PET-OMAD-S (machine-learned potential) predicts that Pb2SeTe (Fd-3m) has an energy relative to the ordered Imma structure of -12.87 meV atom⁻¹.